Computed values

NdMg2Ag (Fm-3m) / r2SCAN meta-GGA / unscreened plasma energy of free electrons: 2.76 eV / lowest plasmon: 10.75 eV / sunlight absorbed by an opaque piece: 47 % / daylight through a 10 nm film: 27 % / mean interband ε2 from 800 to 2500 nm: 29